## ScGeSbO₆ in No. 150
r2SCAN meta-GGA results
average volume per atom: 10.9 Å³/atom